First-principles data

PBEsol predicts that ordered Mg₀.₁Cd₀.₁Zn₀.₈O [Cmmm, no. 65] (remark: doubtful: it relaxed to a cell whose proportions differ from the given one's by over 8%) has an energy of mixing from MgZn4O5 and CdZn4O5 in the I4/mmm structure of 9.390 meV/atom.